{"compound": "V_O near the orthorhombic HfO2(100)/amorphous SiO2 interface", "system": "0.7 Å into the orthorhombic HfO2 from interface 1, total charge 0, reaction: among the atoms of the O vacancy + H2, a step that breaks O-Si and forms Hf-O and Hf-H", "method": "RPBE", "remark": "one path at one site in one model; the start was held apart, and is no minimum; not checked against measurements", "initial-state energy on the reaction path, measured from the bare neutral site and isolated H2 [eV]": 0.16}
{"compound": "amorphous SiO2", "system": "one Ne atom, at one cell's bottleneck, in a ring of 9 Si and 9 O atoms, centred 2.22 Å from the nearest atom of the undisturbed glass, closest contact Ne to O 2.41 Å", "method": "r2SCAN on r2SCAN+rVV10 geometries", "remark": "not checked against measurements; a learned potential made the glass", "activation energy for permeation, from the gas phase to the top of the easiest path through the glass [eV]": 0.40, "overall diffusion barrier along the optimal minimum-energy path (MEP) through the glass, referenced to the lowest-energy site [eV]": 0.44}
{"compound": "low-density amorphous InGaZnO4 (5.24 g/cm³)", "system": "O atom (bonded to 1 In, 1 Ga and 1 Zn; 3.35 Å from the defect) at an O vacancy holding one H (charge -1; as H on metal; the missing O was bonded to 2 In and 2 Zn; nearest metals In at 1.7 Å, Zn at 1.8 Å, In at 2.1 Å, Zn at 2.3 Å and Ga at 3.4 Å)", "method": "LAK on r2SCAN geometries", "remark": "such values missed their lab check; a learned potential made the glass; it may ionize in a larger cell; metals trap two of the electrons, and in HSE06 such forms are almost never as stable as charge +1; the sign means little, as η is near 1", "¹⁷O quadrupolar coupling constant C_Q [MHz]": -3.04}
{"compound": "amorphous phase of In-Ga-Zn-O with 1:3:6 cation stoichiometry", "system": "Zn atom (bonded to 4 O; 3.58 Å from the defect) at interstitial H (charge -1; as a hydroxyl; nearest metals Ga at 2.4 Å, Zn at 2.5 Å, Zn at 2.6 Å, Zn at 2.7 Å and Ga at 2.9 Å)", "method": "r2SCAN meta-GGA", "remark": "not checked against measurements; a learned potential made the glass; metals trap two of the electrons, and in HSE06 such forms are almost never as stable as charge +1; includes a lasting rearrangement of the glass; without the cell's charged background, about 0.2 eV higher per unit of positive charge; with the core hole its sign may differ", "initial-state Zn 1s core-level shift (CLS) from the mean Zn binding energy in the defect-free film [eV]": 0.08, "change in the atom's initial-state Zn 1s binding energy on introducing the defect [eV]": -0.31}
{"compound": "the aqueous oxidation of the Si-Si bond of Si(SiH3)2(OH)-SiH3 (a cluster model of silicon) by H2O2", "system": "6 further explicit waters, etchant at 1 mol/L, multistep oxidation", "method": "PBE0-D3(BJ)/SMD//B3LYP-D4", "remark": "this method missed its lab check", "ΔG(separated reactants → reactant complex) at 25 °C [kJ/mol]": 15.6, "relative Gibbs free energy of TS1 (Si-O bond forming and 2 H transfers, 25 °C, separated reactants set to zero) [kJ/mol]": 78.3, "ΔG(separated reactants → intermediate adduct) at 25 °C [kJ/mol]": 82.6, "Gibbs free energy change from the free reactants to the second transition state (Si–O bond forms as the Si–Si and O–O bonds break, with 2 hydrogen transfers) at 25 °C [kJ/mol]": 74.7, "G(product complex) − G(separated reactants) at 25 °C [kJ/mol]": -475.4}
{"compound": "Si0.5Ge0.5(100)-(2×1), with one H on each dimer atom, after replacing 4.9 H per nm² by Br", "system": "1.23 nm² cell", "method": "RPBE//r2SCAN+rVV10", "remark": "one random arrangement of the alloy; r2SCAN+rVV10 missed its lab check on level shifts", "change in vacuum level on surface modification, aligned to the potential in the slab interior [eV]": 0.79}
{"compound": "the gas-phase reaction Ti(iPr)(NMe2)3 → Ti(NMe2)3 + iPr", "method": "PBE0-D3(BJ)", "bond dissociation enthalpy at 298 K [kJ/mol]": 220.1, "ΔS_rxn at 298 K and 1 bar [J/(mol K)]": 194}
{"compound": "antipolar Pbca HfO2 (100) slab in vacuum (6 cation layers)", "system": "reference cell for hkl: 10.0 × 5.2 × 5.0 Å, adsorbate loading per face: 2 NH3 per 26 Å²", "method": "r2SCAN+rVV10", "remark": "not checked against measurements; the lowest empty level may be a vacuum state; sensitive to the arrangement of H; the k-mesh can miss a band edge", "electron affinity averaged over both surfaces [eV]": 0.54, "computed E_gap (counting any surface states) [eV]": 4.3}
{"compound": "gaseous TaS⁺", "system": "cation of: tantalum monosulfide", "method": "ωB97M-V//ωB97X-D3(BJ)", "remark": "a ground state's spin is unsure", "2S+1 (ground state)": 3}
{"compound": "bare Ru(0001)", "system": "surface Ru atom (bonded to H and 9 Ru; level with the adsorbate-free surface's top heavy atom; one of 4 alike) beside reacted H2S (split into S (on Ru) and 2 × H (on Ru)), coverage 0.99 per nm²", "method": "r2SCAN ΔSCF on r2SCAN+rVV10 geometries", "remark": "other products may be lower", "Ru 3d5/2 core-level binding energy (CLBE, Fermi-level reference, aligned to one measured peak) [eV]": 279.70, "Ru 3d5/2 core-level shift with respect to the substrate line [eV]": -0.30, "initial-state term of ΔEB(Ru 3d5/2) relative to the substrate line [eV]": -0.23, "Ru 3d5/2 core-level shift from the substrate line (final-state part only) [eV]": -0.07}
{"compound": "B2H6/wz-ZnO(10-10), hydroxylated (terminal OH: 3.0 nm⁻², bridging OH: 3.0 nm⁻², H2O: 3.0 nm⁻²)", "system": "associative (non-dissociative) adsorption at 0.75 nm⁻²", "method": "RPBE-D3//r2SCAN+rVV10", "remark": "not checked against measurements; at best metastable, as a reacted form is lower in r2SCAN+rVV10", "energy of adsorption, negative when adsorption is favorable [eV]": -0.34}
{"compound": "Cl⁻ + WS⁺ ion-pair channel of gas-phase WSCl under electron impact", "method": "ωB97M-V//ωB97X-D3(BJ)", "remark": "not checked against measurements", "Eth (thermochemical, 0 K) [eV]": 8.69}
{"compound": "clean Mo(110)", "system": "surface Mo atom (bonded to 10 Mo, and to Sn of the adsorbate; level with the adsorbate-free surface's top heavy atom) beside reacted Sn(NMe2)4 (split into C4H12N2Sn (on Mo) and 2 × C2H6N (on Mo)), surface concentration Γ = 0.89 nm⁻²", "method": "r2SCAN+rVV10", "remark": "other products may be lower", "smallest bond length d(Mo–Mo) [Å]": 2.66, "longest Mo-Mo bond distance [Å]": 3.23, "surface–adsorbate Mo–Sn bond length [Å]": 2.67}
{"compound": "amorphous In-Zn oxide (In:Zn = 2:1)", "system": "Zn atom (bonded to 5 O at 1.96 to 2.07 Å), defect-free, quenched sample 2", "method": "r2SCAN with semicore states", "remark": "such values missed their lab check; a learned potential made the glass", "C_Q (e²qQ/h) of ⁶⁷Zn [MHz]": 10.8}
{"compound": "the gas-phase dissociative electron attachment e⁻ + GeMe3(SMe) → GeMe3 + SMe⁻", "method": "B2GP-PLYP-D3(BJ)//ωB97X-D3(BJ)", "remark": "not checked against measurements", "Eth (thermochemical, 0 K) [eV]": 1.67}
{"compound": "amorphous phase of In-Ga-Zn-O with 3:2:1 cation stoichiometry", "system": "O atom (bonded to 2 In and 1 Ga at 1.87 to 2.21 Å), non-defective cell, melt-quench realization 2", "method": "r2SCAN with semicore states", "remark": "such values missed their lab check; a learned potential made the glass", "¹⁷O quadrupolar coupling constant C_Q [MHz]": 3.86}
{"compound": "isolated S⁰–Ar⁰ atom pair", "system": "lowest electronic state found, classical scattering, repulsive part of the potential, vs. center-of-mass energy", "method": "scalar-relativistic MP2", "remark": "not checked against measurements", "σm at 100 eV [Å²]": 3.35, "σm at 300 eV [Å²]": 1.93, "σm at 1000 eV [Å²]": 0.827}
{"compound": "the reaction PH3* → PH2* + H* on Si-terminated CoSi2(111)", "method": "rev-vdW-DF2", "P-H bond length in the transition state (breaking bond) [Å]": 1.77, "ν_imag of the transition state (magnitude, slab frozen) [cm⁻¹]": 749, "Bader charge on the adsorbate in the transition state (net) [e]": -0.29, "zero-point energy contribution to the forward activation barrier [eV]": -0.13}
{"compound": "5-layer stack of InSe in AbbA CaaC AbbA CaaC AbbA stacking", "system": "stacking notation starts at the bottom, capitals mark anions", "method": "optB86b-vdW", "remark": "not checked against measurements", "computed E_gap [eV]": 0.6}
{"compound": "Rh", "space_group": "Fm-3m", "system": "O interstitial (O_i), energetically preferred site, O with 4 neighboring Rh", "method": "r2SCAN meta-GGA", "lowest of the three local vibrational mode energies of O (host atoms fixed) [meV]": 75, "ħω_2 of O in the frozen host (ω1 ≤ ω2 ≤ ω3) [meV]": 75, "highest O vibrational frequency ħω in the rigid-lattice approximation [meV]": 75}
{"compound": "the gas-phase reaction Hf(CH3)2Cp2 + SiH3OH → Hf(OSiH3)(CH3)Cp2 + CH4", "system": "second reactant: a molecular model of a lone silanol, in its smallest model; surface modeled: silica", "method": "r2SCAN-D4//ωB97X-D3(BJ)", "remark": "not checked against measurements", "activation enthalpy at 298 K relative to the separated reactants on the singlet surface [kJ/mol]": 5.3}
{"compound": "product complex of the gas-phase protolysis Cu(Me-amd) + HCl → CuCl + HMe-amd", "system": "singlet; HMe-amd: N,N'-dimethylacetamidine, Me-amd: N,N'-dimethylacetamidinate", "method": "PBE0-D3(BJ)//ωB97X-D3(BJ)", "remark": "not checked against measurements", "enthalpy relative to the separated reactants at 298 K [kJ/mol]": -276.5}
{"compound": "β-Ga2O3", "system": "Ag interstitial (Ag_i)", "method": "r2SCAN meta-GGA", "QTAIM charge of the Ag atom with the defect in the +3 charge state [e]": 1.21, "QTAIM charge of the Ag atom with the defect in the +2 charge state [e]": 0.85, "QTAIM charge of the Ag atom with the defect in the +1 charge state [e]": 0.52}
{"compound": "wurtzite AlN with Sc on 33.3% of the cation sites", "system": "(0001) film at -3% biaxial strain, one quasi-random Al32Sc16N48 cell, uniform polarization reversal through the layered hexagonal structure", "method": "DFT-LDA", "spontaneous polarization Ps (half the switched charge along c) [μC/cm²]": 129.6}
{"compound": "clean W(110)", "system": "reaction CoCp(CO)2 → Co(C5H5)(CO)* + CO* (CoCp(CO)2 = dicarbonyl(cyclopentadienyl)cobalt), supercell area 1.13 nm², p_gas = 10 Pa", "method": "transition-state theory on rev-vdW-DF2//r2SCAN+rVV10", "remark": "this method missed its lab check on sticking probabilities; an upper limit; no saddle was found", "base-10 logarithm of the reactive sticking coefficient, 250 °C": 0.0}
{"compound": "c-Si", "system": "Re interstitial (Re_i), charge -1, spin 1, about Td symmetry, nucleus: Si with 4 Si at 2.31 to 2.39 Å and 1 Re at 2.46 Å, 2.46 Å from the atom with the most spin, mean of 4 alike", "method": "HSE06 hybrid DFT", "remark": "sensitive to the k-mesh; the isotropic part lacks core polarization", "isotropic part of the ²⁹Si hyperfine tensor [MHz]": -8.34, "²⁹Si anisotropic hyperfine parameter b (with A∥ = a + 2b) [MHz]": 4.65}
{"compound": "bare TiN(100) versus amorphous SiO2 with 4.1 OH per nm²", "system": "initial uptake of RuO4 after the inhibitor HCOOH (100 Pa; a full layer wherever it stays), gas-phase precursor at a pressure of 10 Pa", "method": "transition-state theory on optB88-vdW//r2SCAN+rVV10 (no better than guessing on published processes)", "remark": "r2SCAN+rVV10 missed its lab check on sticking probabilities; first steps on ideal surfaces, not a film's selectivity; one patch of a glass that a learned potential made; the slab has a lower form; this approach missed its lab check on selectivity; uptake on SiO2 is rough", "decimal log of the ratio of uptake rates on TiN(100) and on SiO2 at 150 °C": 3.8, "decimal log of the ratio of uptake rates on TiN(100) and on SiO2 at 250 °C": 3.0, "decimal log of the ratio of uptake rates on TiN(100) and on SiO2 at 350 °C": 2.5}
{"compound": "OH⁻-induced splitting of TaO(OH)2-OTaO(OH)2 (Ta2O5 model cluster) at its Ta–O bond under aqueous conditions", "system": "microsolvated by 3 additional H2O, c(etchant) = 1 mol/L, bond hydrolysis", "method": "ωB97M-V/C-PCM//B3LYP-D4", "remark": "this method missed its lab check; includes the metal's uptake of water; the metal may hold too few waters; forms with a further bridge, which can be much lower, were left out", "ΔG(separated reactants → reactant complex) at 25 °C [kJ/mol]": -175.0, "ΔG(separated reactants → TS) at 25 °C for Ta–O rupture [kJ/mol]": -82.8, "G(product complex) − G(separated reactants) at 25 °C [kJ/mol]": -76.8}
{"compound": "gas-phase dissociative electron attachment e⁻ + EtCpH → C7H9 (SMILES C[CH]C1=CC=CC1) + H⁻", "system": "parent molecule: 1-ethylcyclopentadiene", "method": "PBE0-D3(BJ)//ωB97X-D3(BJ)", "remark": "not checked against measurements", "Eth (thermochemical, 0 K) [eV]": 2.54}
{"compound": "reaction of adsorbed Si3H8 with adsorbed Cl to form adsorbed SiH3SiH2SiH2 and adsorbed HCl on the Si-terminated (10-12) facet of NbSi2", "method": "rev-vdW-DF2", "remark": "this method missed its lab check; a lower path, on which other bonds change too, may exist", "activation energy Ea (reference: reactants adsorbed separately) [eV]": 1.94}
{"compound": "amorphous Si3N4 with 4.3 NH2 and 4.3 NH per nm²", "system": "reaction C11H19O2* + H* → Hthd at a full inhibitor layer of 2,2,6,6-tetramethyl-3,5-heptanedione (enol) (bound by Hthd + NH2* → C11H19O2* + NH3; 1.7 per nm²), 1.16 nm² cell", "method": "transition-state theory on ωB97M-V//r2SCAN+rVV10", "remark": "r2SCAN+rVV10 missed its lab check on layers' densities and losses; its edge-sharing tetrahedra may be unusually reactive; no saddle was found; one patch of a glass that a learned potential made; the slab has a lower form", "log10 of the net rate per site in s⁻¹ at 150 °C, ignoring competing reactions": -30.6, "log10 of the net rate per site in s⁻¹ at 250 °C, ignoring competing reactions": -21.2, "log10 of the net rate per site in s⁻¹ at 350 °C, ignoring competing reactions": -14.8, "log10 of the net rate per site in s⁻¹ at 450 °C, ignoring competing reactions": -10.2}
{"compound": "aqueous oxidation of the Si-Sb bond of SiH2(OH)-SbH2 (a cluster model of antimony-doped silicon) by HO2⁻", "system": "extra explicit H2O: 3, etchant: 1 mol/L, reaction type: multistep oxidation", "method": "ωB97M-V/SMD//B3LYP-D4", "remark": "this method missed its lab check; the change with temperature is unreliable", "overall free-energy barrier ΔG‡ (80 °C, largest climb from the reactants or any earlier minimum) [kJ/mol]": 33.3, "lg(k/s⁻¹) per bond from Eyring theory at 80 °C and c(etchant) = 1 mol/L": 7.9}